{"formula": "amorphous silicon-selenium-sulfur (30 at.% Si, 40 at.% Se and 30 at.% S)", "xc": "r2SCAN+rVV10", "remark": "a learned potential made the glass", "ρ [g cm⁻³]": 2.711, "Young's modulus [GPa]": 12.5, "mean coordination number ⟨r⟩": 2.60, "average bond length [Å]": 2.225, "formation energy E_f [eV atom⁻¹]": -0.454}
{"formula": "a-Ge–Sb–Te (18 at.% Ge, 19 at.% Sb and 63 at.% Te)", "xc": "r2SCAN+rVV10", "remark": "a learned potential made the glass", "ρ [g cm⁻³]": 5.697, "Young's modulus [GPa]": 22.2, "mean coordination number ⟨r⟩": 2.73, "average bond length [Å]": 2.803, "formation energy E_f [eV atom⁻¹]": 0.0254}
{"formula": "a-Al0.35Y0.33Si0.32Ox", "xc": "r2SCAN+rVV10", "remark": "a learned potential made the glass", "ρ [g cm⁻³]": 3.684, "Young's modulus [GPa]": 105, "mean coordination of the cations": 5.02, "average bond length [Å]": 1.983, "formation energy E_f [eV atom⁻¹]": -3.36}
{"formula": "a-In0.59Sn0.36Hf0.05Ox", "xc": "r2SCAN+rVV10", "remark": "a learned potential made the glass", "ρ [g cm⁻³]": 6.972, "Young's modulus [GPa]": 116, "mean coordination of the cations": 5.82, "average bond length [Å]": 2.123, "formation energy E_f [eV atom⁻¹]": -1.89}
{"formula": "amorphous La95Si5 oxide", "xc": "r2SCAN+rVV10", "remark": "a learned potential made the glass", "ρ [g cm⁻³]": 6.090, "Young's modulus [GPa]": 76.6, "mean coordination of the cations": 6.17, "average bond length [Å]": 2.421, "formation energy E_f [eV atom⁻¹]": -3.64}
{"formula": "amorphous Hf85Y15 oxide", "xc": "r2SCAN+rVV10", "remark": "a learned potential made the glass", "ρ [g cm⁻³]": 8.892, "Young's modulus [GPa]": 137, "mean coordination of the cations": 6.40, "average bond length [Å]": 2.133, "formation energy E_f [eV atom⁻¹]": -3.76}
{"formula": "a-Al-La-Ba-O-N (cation ratio Al:La:Ba = 71:15:14, N/(N+O) = 0.32)", "xc": "r2SCAN+rVV10", "remark": "a learned potential made the glass", "ρ [g cm⁻³]": 4.164, "Young's modulus [GPa]": 113, "mean coordination of the cations": 4.92, "average bond length [Å]": 2.194, "formation energy E_f [eV atom⁻¹]": -2.63}
{"formula": "amorphous Nb46La35Hf19 oxide", "xc": "r2SCAN+rVV10", "remark": "a learned potential made the glass", "ρ [g cm⁻³]": 6.155, "Young's modulus [GPa]": 87.2, "mean coordination of the cations": 6.58, "average bond length [Å]": 2.232, "formation energy E_f [eV atom⁻¹]": -3.37}
{"formula": "a-In–Ge–Se (17 at.% In, 16 at.% Ge and 67 at.% Se)", "xc": "r2SCAN+rVV10", "remark": "a learned potential made the glass", "ρ [g cm⁻³]": 4.829, "Young's modulus [GPa]": 22.8, "mean coordination number ⟨r⟩": 2.98, "average bond length [Å]": 2.528, "formation energy E_f [eV atom⁻¹]": -0.331}
{"formula": "a-InAlOx (In:Al = 63:37)", "xc": "r2SCAN+rVV10", "remark": "a learned potential made the glass", "ρ [g cm⁻³]": 5.651, "Young's modulus [GPa]": 117, "mean coordination of the cations": 5.19, "average bond length [Å]": 2.040, "formation energy E_f [eV atom⁻¹]": -2.30}
{"formula": "a-Al0.61Hf0.39Ox", "xc": "r2SCAN+rVV10", "remark": "a learned potential made the glass", "ρ [g cm⁻³]": 6.095, "Young's modulus [GPa]": 158, "mean coordination of the cations": 5.28, "average bond length [Å]": 1.946, "formation energy E_f [eV atom⁻¹]": -3.43}
{"formula": "amorphous hafnium titanium oxide (Ti/(Hf+Ti) = 0.15)", "xc": "r2SCAN+rVV10", "remark": "a learned potential made the glass", "ρ [g cm⁻³]": 8.782, "Young's modulus [GPa]": 154, "mean coordination of the cations": 6.37, "average bond length [Å]": 2.086, "formation energy E_f [eV atom⁻¹]": -3.68}
{"formula": "a-La-Si-Al-O-N (cation ratio La:Si:Al = 59:36:5, N/(N+O) = 0.21)", "xc": "r2SCAN+rVV10", "remark": "a learned potential made the glass", "ρ [g cm⁻³]": 5.149, "Young's modulus [GPa]": 81.7, "mean coordination of the cations": 5.66, "average bond length [Å]": 2.277, "formation energy E_f [eV atom⁻¹]": -3.05}
{"formula": "amorphous Fe77Nb10B7Si6", "xc": "r2SCAN", "remark": "a learned potential made the glass", "ρ [g cm⁻³]": 7.523, "mean coordination number ⟨r⟩": 12.4, "average bond length [Å]": 2.587, "formation energy E_f [eV atom⁻¹]": 0.0421}
{"formula": "Ni–Y–Ta metallic glass (63 at.% Ni, 24 at.% Y and 13 at.% Ta)", "xc": "r2SCAN", "remark": "a learned potential made the glass", "ρ [g cm⁻³]": 8.559, "average bond length [Å]": 2.786, "formation energy E_f [eV atom⁻¹]": -0.217}
{"formula": "amorphous Sb31As9Se60", "xc": "r2SCAN+rVV10", "remark": "a learned potential made the glass", "ρ [g cm⁻³]": 5.048, "Young's modulus [GPa]": 18.7, "mean coordination number ⟨r⟩": 2.53, "average bond length [Å]": 2.597, "formation energy E_f [eV atom⁻¹]": -0.154}